Simulation summary

[DFT-r2SCAN] AlN [P6_3mc], wurtzite structure, under a constant hydrostatic pressure of 8 GPa, in tension along [0001], other stresses relaxed, stress and strain counted from the hydrostatic state: strain enthalpy (at 1% tensile strain) = 1.1 meV/atom, strain enthalpy (at 2.5% tensile strain) = 7.0 meV/atom, strain enthalpy (at 5% tensile strain) = 28.8 meV/atom, strain enthalpy (at 7.5% tensile strain) = 65.4 meV/atom, strain enthalpy (at 10% tensile strain) = 115.9 meV/atom, strain enthalpy (at 12.5% tensile strain) = 178.7 meV/atom